Relaxed structures from a DFT study of Ru on Si's site at the Lomer edge dislocation in Si (Fd-3m)

They can include metastable forms and reference structures, such as a clean host or a free molecule. Learned potentials proposed many of the starting structures, and made any amorphous part.

The defect in the dipole's cell (RuSi559, charge +2), relaxed in r2SCAN:
560
Lattice="19.118 -19.3038 -1.9265 19.1181 19.3038 1.9234 0 0 15.3992" pbc="T T T"
Si 19.195 -17.25 -0.001
Si 21.209 -15.867 -0.004
Si 17.376 -15.843 -0.004
Si 15.894 -11.678 -0.003
Si 19.627 -11.74 -0.004
Si 23.467 -11.732 -0.003
Si 12.123 -11.554 -0.002
Si 25.448 -10.368 -0.003
Si 10.187 -10.286 -0.001
Si 14.046 -10.289 -0.004
Si 17.782 -10.316 -0.004
Si 21.55 -10.344 -0.003
Si 8.274 -6.468 -0.001
Si 12.117 -6.465 -0.002
Si 15.83 -6.3 -0.004
Si 19.532 -6.188 -0.003
Si 23.397 -6.165 -0.002
Si 27.35 -6.037 -0.002
Si 31.273 -6.037 -0.001
Si 10.194 -5.232 -0.002
Si 6.488 -5.015 0
Si 13.902 -5.015 -0.003
Si 17.584 -4.803 -0.005
Si 21.398 -4.801 -0.002
Si 25.29 -4.74 -0.002
Si 33.333 -4.739 -0.001
Si 29.312 -4.575 -0.001
Si 9.007 -1.237 -0.002
Si 11.389 -1.238 -0.001
Si 5.415 -0.759 0.001
Si 14.984 -0.755 -0.003
Si 1.54 -0.704 0.001
Si 18.871 -0.678 -0.014
Si 22.737 -0.668 0.001
Si 35.894 -0.664 -0.001
Si 26.679 -0.565 0.007
Si 31.945 -0.542 -0.002
Si 18.839 -18.591 1.923
Si 17.577 -14.488 1.922
Si 21.394 -14.497 1.922
Si 19.527 -13.107 1.921
Si 23.394 -13.134 1.922
Si 15.819 -12.991 1.922
Si 10.194 -9.007 1.925
Si 14.052 -9.004 1.922
Si 17.784 -8.979 1.921
Si 21.55 -8.953 1.922
Si 25.448 -8.933 1.923
Si 29.311 -8.926 1.923
Si 8.255 -7.744 1.923
Si 12.125 -7.74 1.922
Si 15.897 -7.615 1.92
Si 19.629 -7.556 1.921
Si 23.469 -7.567 1.922
Si 27.375 -7.483 1.923
Si 10.197 -3.987 1.923
Si 6.589 -3.716 1.925
Si 13.808 -3.713 1.921
Si 17.396 -3.441 1.916
Si 21.218 -3.429 1.921
Si 25.167 -3.345 1.925
Si 33.457 -3.34 1.924
Si 29.313 -3.118 1.927
Si 8.509 -2.469 1.923
Si 11.885 -2.472 1.923
Si 4.987 -2.09 1.925
Si 15.406 -2.088 1.921
Si 19.211 -2.032 1.916
Si 23.066 -2.019 1.925
Si 35.56 -2.016 1.923
Si 27.068 -1.906 1.931
Si 31.56 -1.894 1.924
Si 7.941 1.9 1.924
Si 12.45 1.9 1.923
Si 3.939 2.024 1.924
Si 16.451 2.027 1.923
Si 20.309 2.06 1.929
Si 24.105 2.087 1.921
Si 34.51 2.098 1.922
Si 27.614 2.48 1.924
Si 30.989 2.478 1.922
Si 10.195 3.116 1.924
Si 6.043 3.346 1.923
Si 14.345 3.347 1.924
Si 18.293 3.442 1.923
Si 22.127 3.453 1.91
Si 25.692 3.723 1.925
Si 32.909 3.724 1.92
Si 29.302 3.997 1.923
Si 8.256 7.485 1.924
Si 12.129 7.486 1.925
Si 16.034 7.575 1.926
Si 19.879 7.557 1.92
Si 23.598 7.619 1.92
Si 27.374 7.753 1.925
Si 10.193 8.928 1.924
Si 14.055 8.938 1.925
Si 17.955 8.955 1.923
Si 21.716 8.987 1.924
Si 25.443 9.01 1.921
Si 23.68 13 1.925
Si 16.108 13.139 1.926
Si 19.973 13.115 1.926
Si 18.106 14.504 1.926
Si 21.922 14.496 1.925
Si 19.196 -17.25 3.849
Si 21.21 -15.867 3.846
Si 17.377 -15.843 3.846
Si 15.894 -11.678 3.848
Si 19.627 -11.739 3.846
Si 23.467 -11.732 3.847
Si 25.448 -10.368 3.847
Si 10.188 -10.287 3.849
Si 14.049 -10.286 3.848
Si 17.782 -10.316 3.846
Si 21.55 -10.344 3.847
Si 8.273 -6.47 3.849
Si 12.118 -6.465 3.848
Si 15.831 -6.299 3.844
Si 19.531 -6.188 3.846
Si 23.396 -6.165 3.847
Si 27.35 -6.037 3.849
Si 31.273 -6.037 3.849
Si 10.193 -5.233 3.847
Si 6.487 -5.016 3.849
Si 13.902 -5.014 3.846
Si 17.585 -4.802 3.843
Si 21.397 -4.801 3.846
Si 25.29 -4.741 3.849
Si 33.333 -4.739 3.848
Si 9.006 -1.238 3.848
Si 11.388 -1.238 3.848
Si 14.978 -0.757 3.847
Si 18.851 -0.702 3.847
Si 22.724 -0.666 3.848
Si 35.898 -0.664 3.849
Si 26.665 -0.549 3.849
Si 31.954 -0.544 3.849
Si 7.547 0.551 3.849
Si 12.845 0.552 3.848
Si 3.601 0.672 3.849
Si 16.789 0.675 3.847
Si 20.664 0.717 3.849
Si 24.536 0.764 3.848
Si 34.084 0.768 3.847
Si 28.115 1.246 3.848
Si 30.496 1.247 3.849
Si 10.194 4.576 3.849
Si 6.17 4.744 3.848
Si 14.219 4.744 3.849
Si 18.112 4.809 3.849
Si 21.93 4.811 3.843
Si 25.601 5.024 3.849
Si 33.012 5.024 3.847
Si 29.307 5.241 3.849
Si 8.232 6.038 3.849
Si 12.156 6.038 3.849
Si 16.111 6.17 3.849
Si 19.98 6.193 3.847
Si 23.676 6.314 3.848
Si 27.384 6.476 3.848
Si 31.226 6.478 3.847
Si 17.954 10.347 3.85
Si 21.718 10.323 3.85
Si 25.45 10.294 3.847
Si 16.036 11.735 3.85
Si 23.605 11.687 3.849
Si 20.303 17.258 3.849
Si 12.126 -11.551 3.85
Si 29.313 -4.577 3.85
Si 5.416 -0.759 3.85
Si 1.542 -0.704 3.851
Si 14.056 10.371 3.85
Si 19.873 11.747 3.85
Si 12.13 11.821 3.85
Si 18.29 15.874 3.851
Si 22.122 15.851 3.851
Si 18.839 -18.592 5.773
Si 17.577 -14.488 5.772
Si 21.394 -14.497 5.772
Si 19.527 -13.107 5.771
Si 23.394 -13.134 5.772
Si 15.819 -12.991 5.772
Si 10.195 -9.006 5.774
Si 14.054 -9.001 5.774
Si 17.785 -8.978 5.771
Si 21.55 -8.952 5.772
Si 25.448 -8.933 5.772
Si 29.312 -8.927 5.772
Si 8.256 -7.743 5.775
Si 12.126 -7.739 5.772
Si 15.899 -7.611 5.772
Si 19.629 -7.555 5.772
Si 23.469 -7.567 5.772
Si 27.376 -7.485 5.772
Si 10.196 -3.988 5.772
Si 6.589 -3.716 5.775
Si 13.807 -3.714 5.771
Si 17.39 -3.45 5.771
Si 21.216 -3.432 5.772
Si 25.164 -3.343 5.772
Si 33.458 -3.341 5.774
Si 29.311 -3.114 5.773
Si 8.508 -2.47 5.772
Si 11.884 -2.472 5.772
Si 4.987 -2.09 5.775
Si 15.404 -2.088 5.772
Si 19.203 -2.045 5.772
Si 23.06 -2.018 5.773
Si 35.56 -2.016 5.773
Si 27.06 -1.897 5.772
Si 31.561 -1.894 5.773
Si 7.942 1.9 5.774
Si 12.45 1.9 5.773
Si 3.94 2.023 5.774
Si 16.451 2.025 5.773
Si 20.31 2.057 5.773
Si 24.106 2.094 5.773
Si 34.513 2.098 5.773
Si 27.619 2.479 5.773
Si 30.994 2.479 5.774
Si 10.196 3.116 5.774
Si 6.044 3.346 5.773
Si 14.345 3.347 5.774
Si 18.295 3.44 5.774
Si 22.124 3.459 5.775
Si 25.698 3.725 5.775
Si 32.912 3.725 5.772
Si 29.306 3.996 5.774
Si 8.257 7.485 5.774
Si 12.13 7.485 5.774
Si 16.037 7.571 5.775
Si 19.879 7.559 5.775
Si 23.605 7.624 5.775
Si 27.375 7.749 5.774
Si 10.194 8.928 5.774
Si 14.057 8.936 5.774
Si 17.956 8.956 5.775
Si 21.718 8.988 5.775
Si 25.448 9.013 5.774
Si 23.68 12.999 5.775
Si 16.108 13.139 5.775
Si 19.973 13.114 5.776
Si 18.106 14.503 5.775
Si 21.922 14.496 5.775
Si 19.195 -17.251 7.699
Si 21.209 -15.867 7.696
Si 17.376 -15.844 7.696
Si 15.894 -11.678 7.698
Si 19.627 -11.739 7.696
Si 23.467 -11.731 7.697
Si 12.124 -11.553 7.701
Si 25.448 -10.368 7.697
Si 10.188 -10.286 7.699
Si 14.047 -10.288 7.698
Si 17.782 -10.316 7.696
Si 21.55 -10.344 7.696
Si 8.274 -6.468 7.699
Si 12.118 -6.465 7.698
Si 15.832 -6.298 7.699
Si 19.532 -6.187 7.697
Si 23.396 -6.165 7.697
Si 27.35 -6.038 7.696
Si 31.274 -6.037 7.697
Si 10.194 -5.232 7.697
Si 6.488 -5.015 7.7
Si 13.902 -5.014 7.697
Si 17.586 -4.801 7.7
Si 21.397 -4.8 7.698
Si 25.29 -4.741 7.696
Si 33.333 -4.739 7.698
Si 29.313 -4.577 7.695
Si 9.006 -1.238 7.698
Si 11.387 -1.238 7.698
Si 5.416 -0.76 7.7
Si 14.978 -0.757 7.697
Si 1.542 -0.705 7.701
Si 18.851 -0.702 7.698
Si 22.724 -0.666 7.698
Si 35.898 -0.664 7.699
Si 26.666 -0.55 7.696
Si 31.954 -0.544 7.698
Si 7.547 0.551 7.698
Si 12.845 0.552 7.698
Si 3.601 0.672 7.698
Si 16.789 0.675 7.699
Si 20.664 0.717 7.697
Si 24.536 0.763 7.699
Si 34.084 0.767 7.697
Si 28.115 1.246 7.698
Si 30.496 1.247 7.7
Si 10.194 4.576 7.699
Si 6.169 4.744 7.698
Si 14.219 4.744 7.699
Si 18.112 4.809 7.7
Si 21.93 4.811 7.706
Si 25.601 5.024 7.7
Si 33.012 5.024 7.698
Si 29.307 5.241 7.699
Si 8.232 6.038 7.699
Si 12.156 6.038 7.699
Si 16.111 6.17 7.7
Si 19.98 6.193 7.703
Si 23.675 6.314 7.701
Si 27.383 6.476 7.7
Si 31.226 6.478 7.698
Si 17.954 10.347 7.701
Si 21.718 10.323 7.701
Si 25.451 10.295 7.701
Si 14.056 10.37 7.699
Si 16.036 11.735 7.7
Si 19.873 11.747 7.701
Si 23.605 11.687 7.7
Si 12.131 11.819 7.699
Si 18.29 15.874 7.701
Si 22.122 15.851 7.701
Si 20.303 17.258 7.699
Si 18.836 -18.592 9.623
Si 17.576 -14.488 9.622
Si 21.393 -14.497 9.621
Si 19.526 -13.108 9.621
Si 23.393 -13.134 9.621
Si 15.818 -12.991 9.622
Si 10.194 -9.006 9.624
Si 14.054 -9.002 9.623
Si 17.785 -8.979 9.621
Si 21.551 -8.952 9.621
Si 25.448 -8.933 9.622
Si 29.311 -8.926 9.622
Si 8.256 -7.742 9.623
Si 12.126 -7.74 9.622
Si 15.898 -7.614 9.622
Si 19.629 -7.556 9.622
Si 23.47 -7.567 9.622
Si 27.375 -7.483 9.622
Si 10.197 -3.987 9.623
Si 6.589 -3.715 9.625
Si 13.808 -3.713 9.622
Si 17.396 -3.441 9.627
Si 21.218 -3.429 9.622
Si 25.167 -3.345 9.619
Si 33.457 -3.34 9.624
Si 29.314 -3.118 9.619
Si 8.509 -2.469 9.623
Si 11.885 -2.471 9.623
Si 4.987 -2.09 9.625
Si 15.406 -2.087 9.623
Si 19.211 -2.031 9.63
Si 23.066 -2.019 9.621
Si 35.56 -2.016 9.623
Si 27.069 -1.906 9.614
Si 31.56 -1.894 9.623
Si 7.941 1.9 9.624
Si 12.449 1.9 9.623
Si 3.939 2.024 9.624
Si 16.451 2.027 9.624
Si 20.309 2.06 9.617
Si 24.105 2.086 9.626
Si 34.511 2.098 9.623
Si 27.614 2.48 9.622
Si 30.989 2.478 9.626
Si 10.195 3.116 9.624
Si 6.043 3.346 9.623
Si 14.344 3.347 9.624
Si 18.293 3.442 9.626
Si 22.127 3.452 9.639
Si 25.692 3.723 9.624
Si 32.909 3.724 9.623
Si 29.302 3.997 9.624
Si 8.256 7.485 9.624
Si 12.13 7.486 9.623
Si 16.034 7.574 9.623
Si 19.879 7.557 9.63
Si 23.599 7.62 9.629
Si 27.374 7.753 9.623
Si 10.193 8.928 9.624
Si 14.056 8.937 9.624
Si 17.955 8.955 9.627
Si 21.716 8.987 9.627
Si 25.443 9.01 9.626
Si 23.681 13 9.625
Si 16.108 13.139 9.625
Si 19.973 13.115 9.626
Si 18.106 14.504 9.625
Si 21.922 14.496 9.625
Si 19.19 -17.25 11.548
Si 21.206 -15.867 11.546
Si 17.37 -15.843 11.546
Si 15.894 -11.678 11.547
Si 19.628 -11.739 11.546
Si 23.467 -11.731 11.546
Si 12.124 -11.551 11.549
Si 25.448 -10.368 11.547
Si 10.186 -10.287 11.548
Si 14.048 -10.287 11.547
Si 17.783 -10.316 11.546
Si 21.55 -10.344 11.546
Si 8.274 -6.468 11.549
Si 12.118 -6.465 11.547
Si 15.83 -6.3 11.547
Si 19.532 -6.188 11.546
Si 23.397 -6.165 11.546
Si 27.35 -6.037 11.547
Si 31.273 -6.036 11.547
Si 10.193 -5.232 11.547
Si 6.488 -5.015 11.549
Si 13.902 -5.014 11.547
Si 17.585 -4.803 11.548
Si 21.398 -4.801 11.547
Si 25.29 -4.74 11.546
Si 33.333 -4.739 11.548
Si 29.312 -4.575 11.546
Si 9.007 -1.237 11.548
Si 11.389 -1.237 11.548
Si 14.984 -0.756 11.548
Si 22.737 -0.668 11.545
Si 35.894 -0.664 11.549
Si 26.679 -0.565 11.539
Si 31.945 -0.542 11.549
Si 7.546 0.551 11.548
Si 12.847 0.552 11.548
Si 3.6 0.672 11.548
Si 20.706 0.74 11.543
Si 24.562 0.745 11.539
Si 34.079 0.767 11.546
Si 28.103 1.248 11.55
Si 10.193 4.576 11.549
Si 6.169 4.744 11.548
Si 14.216 4.745 11.548
Si 18.107 4.821 11.544
Si 25.592 5.035 11.539
Si 33.01 5.026 11.548
Si 8.231 6.038 11.549
Si 12.154 6.04 11.548
Si 16.106 6.175 11.547
Si 27.378 6.479 11.547
Si 31.221 6.475 11.55
Si 25.452 10.297 11.549
Si 14.056 10.371 11.549
Si 16.036 11.736 11.55
Si 23.606 11.687 11.549
Si 12.13 11.821 11.549
Si 20.303 17.258 11.549
Si 5.415 -0.759 11.55
Si 1.54 -0.704 11.551
Si 18.87 -0.678 11.56
Si 16.793 0.68 11.55
Si 30.485 1.249 11.552
Si 21.931 4.759 11.617
Si 29.299 5.241 11.55
Si 19.988 6.184 11.557
Si 23.653 6.3 11.556
Si 17.954 10.348 11.55
Si 21.718 10.324 11.551
Si 19.874 11.747 11.551
Si 18.29 15.874 11.551
Si 22.122 15.852 11.551
Si 18.836 -18.592 13.472
Si 17.576 -14.488 13.471
Si 21.393 -14.497 13.471
Si 19.526 -13.108 13.47
Si 23.393 -13.134 13.471
Si 15.818 -12.991 13.471
Si 10.194 -9.007 13.474
Si 14.053 -9.003 13.472
Si 17.785 -8.979 13.471
Si 21.551 -8.952 13.471
Si 25.448 -8.933 13.472
Si 29.311 -8.926 13.472
Si 8.256 -7.742 13.474
Si 12.126 -7.74 13.472
Si 15.898 -7.614 13.471
Si 19.629 -7.556 13.471
Si 23.47 -7.567 13.472
Si 27.375 -7.483 13.472
Si 10.197 -3.987 13.473
Si 6.589 -3.715 13.475
Si 13.808 -3.713 13.471
Si 17.395 -3.443 13.471
Si 21.22 -3.431 13.471
Si 25.166 -3.344 13.472
Si 33.457 -3.341 13.474
Si 29.312 -3.117 13.473
Si 8.509 -2.469 13.472
Si 11.885 -2.471 13.473
Si 4.987 -2.09 13.474
Si 15.406 -2.088 13.472
Si 19.21 -2.038 13.473
Si 23.064 -2.019 13.473
Si 35.559 -2.017 13.473
Si 27.065 -1.903 13.472
Si 31.558 -1.895 13.473
Si 7.94 1.9 13.473
Si 12.445 1.9 13.473
Si 3.937 2.024 13.474
Si 16.438 2.03 13.473
Si 20.293 2.105 13.474
Si 24.105 2.056 13.473
Si 34.501 2.099 13.472
Si 27.564 2.476 13.473
Si 30.97 2.488 13.474
Si 10.193 3.116 13.473
Si 6.042 3.347 13.473
Si 14.336 3.35 13.474
Ru 22.134 3.369 13.474
Si 18.261 3.467 13.474
Si 32.898 3.727 13.471
Si 25.634 3.759 13.474
Si 29.265 3.993 13.473
Si 8.256 7.486 13.473
Si 12.13 7.486 13.474
Si 16.036 7.573 13.474
Si 19.878 7.558 13.474
Si 23.604 7.623 13.474
Si 27.372 7.751 13.474
Si 10.193 8.928 13.474
Si 14.056 8.937 13.474
Si 17.956 8.956 13.475
Si 21.718 8.987 13.475
Si 25.444 9.013 13.473
Si 23.68 13 13.475
Si 16.108 13.139 13.475
Si 19.973 13.115 13.476
Si 18.106 14.504 13.475
Si 21.922 14.496 13.475
Si 21.93 4.76 15.331
Si 7.546 0.551 15.398
Si 12.847 0.552 15.398
Si 3.6 0.672 15.398
Si 16.793 0.681 15.395
Si 20.706 0.739 15.404
Si 24.561 0.745 15.407
Si 34.079 0.768 15.396
Si 28.103 1.248 15.396
Si 30.485 1.249 15.395
Si 10.193 4.576 15.398
Si 6.169 4.744 15.398
Si 14.216 4.745 15.399
Si 18.107 4.821 15.404
Si 25.592 5.035 15.408
Si 33.01 5.026 15.396
Si 29.299 5.241 15.397
Si 8.231 6.038 15.398
Si 12.154 6.04 15.399
Si 16.105 6.175 15.401
Si 19.987 6.185 15.392
Si 23.653 6.3 15.392
Si 27.378 6.478 15.4
Si 31.221 6.475 15.394
Si 17.954 10.348 15.399
Si 21.718 10.324 15.399
Si 25.452 10.297 15.398
Si 14.056 10.371 15.399
Si 16.036 11.736 15.4
Si 19.874 11.747 15.4
Si 23.606 11.687 15.399
Si 12.13 11.821 15.399
Si 18.289 15.874 15.401
Si 22.122 15.852 15.401
Si 20.303 17.258 15.398
